Formula  Case  Theory  Remark  Shortest Mo-Mo bond distance [Å]  Largest bond length d(Mo–Mo) [Å]  Shortest Mo–C bond length to the adsorbate [Å]  Maximum bond length r_max(Mo–C_ads) [Å]  Bond length between surface Mo and adsorbate Pt [Å]
clean Mo(110) surface  surface Mo atom (bonded to 10 Mo, and to 2 C and Pt of the adsorbate; 0.1 Å above the adsorbate-free surface's top heavy atom) beside intact adsorbed Pt(MeCp)Me3, adsorbate coverage of 0.89 per nm²  r2SCAN+rVV10  partly dissociated, with a bond stretched by over 18%  2.69  3.32  2.30  2.53  2.75